| crystal | symmetry | system | theory | remark | result |
|---|---|---|---|---|---|
| InAl5 | P2/m | - | PBE+D3 | doubtful: the k-mesh, or the interpolation on it, may be too coarse | near-Fermi-level density of states (DOS, window half-width ≈ 0.2 eV) 0.355 states/eV per atom |
| Ga4Al4As7Sb | Pm | - | PBEsol | - | length of lattice vector a 7.015 Å; cell parameter along the b axis 4.056 Å; lattice parameter c 13.42 Å; volumetric mass density 4.562 g/cm³; avg. NN distance r_NN 2.463 Å; β (conventional cell) 100.1 ° |
| CdZn4Te5 | I-4m2 | +0.5% uniaxial strain along [001] | LDA | - | average transverse strain -0.184 % |
| BiMn2SbO6 | Cm | - | SCAN | - | near-Fermi-level density of states (DOS, window half-width ≈ 0.2 eV) 0.131 states/eV per atom; spin polarization around the Fermi energy 100 %; maximum atom-resolved spin moment 3.833 Bohr magnetons |